Computed values

TiNbAu [P4/nmm] by DFT (r2SCAN) => mean atomic volume 17.2 Å³/atom